DFT results

| compound | symmetry | case | functional | remark | result |
|---|---|---|---|---|---|
| gaseous S(O)H | - | name: hydridooxosulfur | ωB97X-D3(BJ) | - | S-O distance 1.497 Å; S-H distance 1.368 Å; H-S-O angle 104 degrees |
| cubic indium arsenide | F-43m | point defect Ge_In, 1E20 defects/cc, defect charge +1, free-carrier scattering off | r²SCAN + T-matrix and Boltzmann transport | this method missed its lab check on dopants that give free carriers; the defect's scattering is probably a little low; the host's gap nearly or wholly closes in this functional | reduction of the lattice thermal conductivity at 300 K 22 %; added thermal resistivity at 300 K 12 m K/kW |
| elementary step cyclo[C(CH2CH3)CH2CH2CH2CH]* → cyclo[C(CH2CH3)CH2CH2CHCH]* + H* on the Mo(110) surface | - | - | RPBE//rev-vdW-DF2 | not checked against measurements | reaction energy (each species adsorbed separately) -0.34 eV |
| hydroxylated (0001) slab of wurtzite ZnO (bridging OH: 5.6 nm⁻²) | - | surface Zn atom (bonded to 3 O, and to N of the adsorbate; 0.7 Å below the adsorbate-free surface's top heavy atom) beside the adsorbed product of the step O-H* + Hf(NMe2)4 → O-Hf(NMe2)3* + HNMe2, areal coverage of 0.92 per square nanometer | HSE06 ΔSCF on r²SCAN+rVV10 geometries | its lab check passed, but had no case like this; the slab has an unscreened polarization field; the slab's own field lowers the top's lines by roughly 0.2 eV against the substrate's; the product may have lower forms | core-level Zn 2p3/2 binding-energy shift (relative to the substrate's own line) 0.08 eV |
| a free-standing (100) film of 6 cation layers cut from polar orthorhombic (Pca21) Hf0.5Zr0.5O2 | - | polar axis c, Hf and Zr in alternate planes, at +1.5% biaxial strain, bare | r²SCAN+rVV10 | not checked against measurements; it may have no barrier to the lower form; only metastable | polar displacement in the film's middle as a share of the bulk's (along the bulk's direction) 81 %; polar displacement of the cations relative to the anions in the film's middle (in-plane magnitude) 0.225 Å; polar displacement of the cations relative to the anions in the film's middle (toward the positive face) 0.006 Å |
| α-aluminum oxide | R-3c | (Si_Al + C_O) complex, charge state -3, C1 symmetry | PBEsol at r²SCAN's lattice | - | bond length C-Si (at the defect) 1.710 Å |
| gaseous V(OMe)2⁻ | - | anion of: dimethoxovanadium | ωB97M-V//ωB97X-D3(BJ) | - | ground-state spin multiplicity 3 |
| substitutional B at a top-layer Al site of the Al-terminated Al3Ti(110) surface | - | - | BEEF-vdW on rescaled rev-vdW-DF2 geometries | the same calculation in rev-vdW-DF2 missed its lab check on pure metals | substitution energy (B taken from gaseous BH3 minus 3/2 H2, Al returned to solid Al) 0.52 eV; segregation energy (from the like site 5.4 Å deep, negative if this site is favored) -0.62 eV |
| reduced-density amorphous InGaZnO4 (ρ = 5.53 g cm⁻³) | - | O atom (bonded to 3 In and 1 Zn; 3.84 Å from the defect) at an O vacancy (charge 0; the missing O was bonded to 2 In and 1 Ga; nearest metals Ga at 1.2 Å, In at 1.8 Å, In at 2.6 Å, Ga at 3.3 Å and Zn at 3.6 Å) | r²SCAN | not checked against measurements; a learned potential made the glass; with the core hole its sign may differ | initial-state O 1s binding-energy shift (relative to its element's mean in the defect-free film) -0.26 eV; initial-state O 1s binding-energy shift (relative to the same atom without the defect) -0.09 eV |
| elementary step cyclo[CH2CH2CH2CHCH]* → cyclo[CH2CH2CHCHCH]* + H* on the Ir(111) surface | - | - | optB88-vdW//rev-vdW-DF2 | the same calculation in rev-vdW-DF2 missed its lab check | activation barrier from the adsorbed reactant 0.61 eV; energy of the transition state relative to the gas-phase reactant -0.91 eV |
| first transition state in the aqueous cleavage of the Si-O bond of SiF3-OSiH3 (a cluster model of SiO2) by water (helped by H2PO4⁻) | - | 3 further explicit waters, etchant at 1 mol/L, associative path; at this point: Si-O forms | B3LYP-D4/C-PCM | - | Si-O distance (bond to the leaving group) 1.596 Å; magnitude of the imaginary frequency 158 cm-1; Si-O distance (forming bond) 2.239 Å; angle between the forming bond and the bond to the leaving group 85 degrees |
| wurtzite gallium nitride | P63mc | (V_N + Fe_Ga) complex, q = +3, S = 5/2, approximately C_3v symmetry | HSE | - | net spin on all the Fe atoms 4.08 electrons; net spin on all the Ga atoms 0.10 electrons; net spin on all the N atoms 0.82 electrons |
| gas-phase reaction e + FeI(CO)4 → Fe(CO)4 + I⁺ + 2e | - | - | r²SCAN-D4//ωB97X-D3(BJ) | not checked against measurements; includes a large, rough spin-orbit shift; a ground state's spin is unsure | thermochemical threshold energy at 0 K 12.57 eV |
| the gas-phase reaction GaMe2(NHiPr) → GaMe2 + NHiPr | - | - | r²SCAN-D4//PBE0-D3(BJ) | not checked against measurements | bond dissociation enthalpy at 298 K 342.6 kJ/mol |
| nitrided SiO2 layer on the basal faces of 4H-SiC | - | C atom (bonded to 2 O at 1.37 to 1.39 Å and 2 Si at 1.90 to 1.92 Å; bonded to the added O; 0.5 Å into the 4H-SiC from the interface at the C face (000-1) of 4H-SiC) at interstitial O (charge 0; 0.5 Å into the 4H-SiC from the interface at the C face (000-1) of 4H-SiC) in a stack | PBEsol ΔSCF on HSE06 geometries | atoms' shifts narrowly missed their lab check; one small model of the interface; a lower structure may be missing | core-level C 1s binding-energy shift (relative to the mean line inside the 4H-SiC without the defect) 3.67 eV; initial-state part of the C 1s shift (relative to the mean line inside the 4H-SiC without the defect) 3.01 eV; final-state (screening) part of the C 1s shift (relative to the mean line inside the 4H-SiC without the defect) 0.66 eV |
| Au-Ga compound Au2Ga | Cmc21 | r2SCAN cell and atomic positions, with b > c > a | r²SCAN + SOC | - | product ρλ of resistivity and mean free path (constant mean free path, along a) 23.1 ×10⁻¹⁶ Ω m²; product ρλ of resistivity and mean free path (constant mean free path, along b) 25.9 ×10⁻¹⁶ Ω m²; product ρλ of resistivity and mean free path (constant mean free path, along c) 29.6 ×10⁻¹⁶ Ω m²; product ρλ of resistivity and mean free path (constant mean free path, from the conductivity's mean over directions) 25.9 ×10⁻¹⁶ Ω m² |
| monoclinic HfO2 | P21/c | interstitial H next to interstitial N, charge 0, C1 symmetry, atom: the defect's H, with 1 N and 3 Hf as neighbours | r²SCAN | - | distance H···O (to the nearest acceptor that the N-H faces) 1.83 Å; distance N···O (to the nearest acceptor that the N-H faces) 2.82 Å; angle N-H···O (to the nearest acceptor that the N-H faces) 164 degrees |
| asymmetric 50.1° grain boundary (2 -3 0)/(-2 8 -7) (Σ39) in CsCl-type IrAl | - | - | PBEsol + SOC + Landauer transport | the same calculation in r2SCAN missed its lab check on pure metals' clean boundaries; may not be converged | specific resistance 9.25 fΩ m²; mean electron reflection probability (incident from the (2 -3 0) grain) 73.8 %; mean electron reflection probability (incident from the (-2 8 -7) grain) 74.1 %; Landauer conductance per area 0.07996 ×10¹⁵ S/m² |
| amorphous SiO2 with 4.1 OH per nm² | - | reaction O-H* + Hf(NMe2)4 → O-Hf(NMe2)3* + HNMe2 (Hf(NMe2)4 = tetrakis(dimethylamido)hafnium) at a full inhibitor layer of pivalic acid (bound by tBuCOOH + OH* → C5H9O2* + H2O; 2.8 per nm²), less one molecule per cell,, 1.45 nm² cell, gas at 10 Pa | transition-state theory on HSE06-D3(BJ)//r²SCAN+rVV10 | not checked against measurements; from a constrained structure, not a true saddle; one patch of a glass that a learned potential made; the slab has a lower form; the true top may be higher; with estimated vibrations | Arrhenius activation energy of the reaction from the adsorbed state (250 °C) 0.46 eV; log10 of the rate constant of the reaction from the adsorbed state in s⁻¹ (250 °C) 5.5; log10 of the reverse rate constant in s⁻¹ (250 °C) -0.6; log10 of the reaction probability per collision (250 °C) -5.0 |
| silicon carbide | F-43m | (110) APB, with in-plane displacement from the ideal configuration, normal strain ε⊥ = −3%, including work against constant σ⊥, fault repeat distance 28 Å | r²SCAN | not checked against measurements; a shift away from the gap comes only from the repetition; not converged with the faults' spacing | theoretical band gap narrowing 0.794 eV; valence band edge relative to the perfect crystal's 0.828 eV; conduction band edge relative to the perfect crystal's 0.034 eV |
| BPSG with an atomic ratio B:P:Si = 3:2:14 (modeled as Si28B6P4O75) | - | reaction B-O + HCl → B-Cl + H-O of one molecule with one B-O bond, one reaction site chosen for a low transition state: 1.37 Å bond, attacked B 3-fold coordinated by O, leaving O linked to 1 B and 1 Si at 127° from the bond | PBE0-D3(BJ) on r²SCAN+rVV10 geometries | not checked against measurements; the glass is a bond-switching model | energy of the molecule beside the bond before it reacts (relative to the free gas and the empty glass) -0.20 eV |
| B in place of Ga at the 180° domain wall on (10-10) in wurtzite GaN | - | the zigzag inversion boundary IDB*, charge 0, one defect per 99 Å² of wall | LDA on r²SCAN+rVV10 geometries | not checked against measurements | binding energy to the wall (positive if they attract) 0.178 eV; size of its energy difference between the two domains 0.000 eV |
| the reaction CH3CHCHC* → CH3CCHC* + H* on Ru(10-11) | - | - | RPBE//rev-vdW-DF2 | - | activation barrier from the adsorbed reactant 0.56 eV |
| bare Si(100) p(2×2) surface with tilted dimers | - | Si atom (in H8NSi3; bonded to 3 H and N; Si-N 1.75 Å) of reacted trisilylamine (split into H8NSi3 (on Si) and H (on Si)), areal coverage of 0.85 per square nanometer | PBEsol ΔSCF on r²SCAN+rVV10 geometries | its lab check passed, but had no case like this; other products may be lower | core-level Si 2p3/2 binding energy (from the vacuum level of the adsorbate-free surface, calibrated to one measured line) 106.52 eV; core-level Si 2p3/2 binding-energy shift (relative to the substrate's own line) 2.18 eV |
| gas-phase reaction CH3N(CH3)CH2CHNCH3 → CH3N(CH3)CH2CHN + CH3 | - | - | ωB97M-V//PBE0-D3(BJ) | not checked against measurements | reaction enthalpy at 298 K 311.3 kJ/mol |
| gaseous Ta(C2H5)F4 | - | - | ωB97X-D3(BJ) | - | dipole moment 2.03 D |
| Os2Al3-type Ru2Al3(110) under a thin melt-quenched TiN layer | - | layer of 44 atoms per nm², mean of 2 samples, 155 Å² surface cell | r²SCAN | not checked against measurements; a learned potential made the layer; so thin a layer can crystallize, which makes the result depend on the cell | fraction of reflected electrons that keep their in-plane wavevector 0.39; fraction of electrons reflected into another band 0.49 |
| W native oxide, modeled as a-WO3 with 4.1 OH/nm² | - | reaction O-H* + MoO2Cl2 → O-MoO2Cl* + HCl, 1.46 nm² surface unit cell | rev-vdW-DF2//r²SCAN+rVV10 | not checked against measurements; one patch of a glass that a learned potential made; other bonds change too | reaction energy (from the separated reactants to the adsorbed products) -0.27 eV; reaction energy (from the separated reactants to the separated products) 0.10 eV; desorption energy of the gaseous product 0.37 eV |
| gaseous ScOBr⁻ | - | doublet, anion of: bromooxoscandium | ωB97X-D3(BJ) | - | Hirshfeld charge on the Sc atom 0.06 e; Hirshfeld charge on the O atom -0.63 e; Hirshfeld charge on the Br atom -0.43 e; Hirshfeld spin population on the Sc atom 0.97; Hirshfeld spin population on the O atom 0.00; Hirshfeld spin population on the Br atom 0.03 |
| LuCu2Si2 (lutetium copper silicide) | I4/mmm | r²SCAN geometry | r²SCAN + Boltzmann transport with a constant mean free path | not checked against measurements | transverse orbital magnetoresistance Δρ/ρ (averaged over three axes, with field times mean free path at 100 T nm) 0.56 %; transverse orbital magnetoresistance Δρ/ρ (averaged over three axes, with field times mean free path at 1000 T nm) 19 %; longitudinal orbital magnetoresistance Δρ/ρ (averaged over three axes, with field times mean free path at 100 T nm) 0.29 %; longitudinal orbital magnetoresistance Δρ/ρ (averaged over three axes, with field times mean free path at 1000 T nm) 10 % |
| zinc-blende GaAs | F-43m | F on As's site, charge 0, atom: As with 4 Ga at 2.47 to 2.50 Å, 3.9 Å from the defect | r²SCAN | - | Bader charge of As (ground state) -0.67 e; change in the Bader charge of As (from the perfect crystal) 0.00 e |
| wurtzite ZnO with Mg on 8.33% of the cation sites | - | stress-free, one quasi-random Zn44Mg4O48 cell | LDA | not checked against measurements | lattice constant a 3.191 Å; lattice constant c 5.147 Å |